Calculated properties

## Al2Y in Fd-3m, randomly placed Al atoms on Y sites, 5.9 per 100 lattice sites, or 18% of the Y sites
DFT (PBEsol) results
shortest distance from Y to the nearest Y: 3.31 Å
shortest distance from Y to the nearest Al: 3.06 Å
shortest distance from Al to the nearest Al: 2.66 Å